Task: estimate the r²SCAN result for CaLaCo4Si2 (P-6m2).
Answer: number of electrons in occupied 5d states per La atom 2.2, centre of gravity of the occupied La 5d states with respect to the Fermi energy -2.29 eV, number of electrons in occupied 4f states per La atom 0.2, centre of gravity of the occupied La 4f states with respect to the Fermi energy -1.95 eV, number of electrons in occupied 3d states per Co atom 7.8 and centre of gravity of the occupied Co 3d states with respect to the Fermi energy -2.79 eV